{"compound": "skippenite (Bi2Se2Te)", "space_group": "R-3m", "system": "(0001) plane strained biaxially by +1.5%, remaining dimensions unchanged", "method": "PET-OMat-S+D3(BJ) (machine-learned potential)", "lowest zone-center optical phonon frequency (negative if imaginary) [cm^-1]": 41.27}
{"compound": "Pt2Ge", "space_group": "P63/mmc", "method": "GGA-PBEsol", "lowest zone-center optical phonon frequency (negative if imaginary) [cm^-1]": -114.4}